Computed values

GGA-PBEsol predicts that Cd8Sr4Ca3Ba (R3m, #160) (remark: doubtful: the cell and its end members may not have kept one structure) has a mixing enthalpy with respect to R3m BaSrCd2 and R3m CaSrCd2 of -1.642 meV atom⁻¹.